Within rev-vdW-DF2, Co(PF₃)₂(ads) on CoSi₂(111) with Si termination (remark: this method missed its lab check) is found to have a formation energy relative to Co(s), HF(g), PH₃(g) and H₂(g) of -5.32 eV. O vacancy near the amorphous Al₂O₃/amorphous InGaZnO₄ interface (1.6 Å from interface 2 in a-InGaZnO₄, coordinated by 2 In and 2 Zn, EF at the a-InGaZnO₄ VBM, chemical potential referenced to O₂ molecules) was studied in HSE06 (remark: one site in one model; includes a wider rearrangement of the stack; not converged with the cell's size; a lower structure may be missing; not checked against measurements), where its formation energy of the defect with charge q = +2 equals -1.95 eV. CH2NH2 adsorbed on Mo(110) was studied in optB88-vdW//rev-vdW-DF2 (remark: the same calculation in rev-vdW-DF2 missed its lab check), where its E_f [CH₄(g)/NH₃(g)/H₂(g) reference] equals -0.06 eV. CCHCHCCHC adsorbed on Rh(111) precovered with 4.0 N per nm² (1.01 nm² cell) was studied in r2SCAN+rVV10//rev-vdW-DF2 (remark: the same calculation in rev-vdW-DF2 missed its lab check on clean surfaces; the layer rearranges into a higher form than its reference, and a lower one may exist; the slab's lower magnetic state isn't used), where its ΔE_form (ref. CH₄(g) and H₂(g)) equals 7.64 eV and its coverage-induced change in adsorption energy from the clean surface (positive if weaker) equals 0.93 eV.